Simulation summary

At the r2SCAN+rVV10 with HSE06 band edges level, a MoTeS/MgPSe3 van der Waals heterostructure (remark: this method failed a lab check: barrier for holes) shows a hole barrier from the lower sheet into the upper of -0.394 eV.